Simulation summary

With hybrid DFT (HSE06), we obtain for the (101) surface of BaSr2In3 (space group P4/mmm) (7.7 Å film) an E_vac − EF of 2.90 eV.

Calculations on the (11-20) face of Ge2Te3 (space group R-3m) (8.1 Å film) with mBEEF yield an E_vac − EF of 5.07 eV.

With r2SCAN+SOC, we obtain for the (110) face of TiTaWAl (space group F-43m) (6.7 Å film) an E_vac − EF of 4.64 eV.

With DFT (r2SCAN), we obtain for the (110) face of Au7Ag2In2 (space group C2/m) (6.2 Å film) (remark: doubtful: the cells may differ in a second way, such as a distortion that only some of them made, so their differences needn't come from the stated change) an E_vac − EF of 4.61 eV.

Calculations on the (100) face of BaPdSi3 (space group I4mm) (8.7 Å film) with DFT (LDA) yield an E_vac − EF of 3.76 eV.

With DFT (r2SCAN), we obtain for the (10-10) face of CaBi (space group P63/mmc) (4.2 Å film) (remark: doubtful) an E_vac − EF of 2.76 eV.

Calculations on the (100) face of U2Fe2Sn (space group P4/mbm) (10.8 Å film) with hybrid DFT (HSE06) yield an E_vac − EF of 3.39 eV.

With DFT-PBEsol, we obtain for the (101) face of Sc2Cu2Sn (space group P4/mbm) (7.8 Å film) an E_vac − EF of 3.27 eV.

With DFT (r2SCAN), we obtain for the (11-20) face of Ru2CoCu (space group P-6m2) (3.9 Å film) an E_vac − EF of 4.30 eV.

With OFR2, we obtain for the (10-10) face of ScTi2Zn6 (space group P6/mmm) (19.1 Å film) an E_vac − EF of 4.50 eV.

With SOGGA, we obtain for a sheet of PtTa2S2Se4 (remark: doubtful) an E_vac − EF of 5.16 eV.

With MS0, we obtain for a (110)-cut slab of GaAlGe (about 11 Å thick (on the ordered crystal's own axes)) an E_vac − EF of 4.34 eV.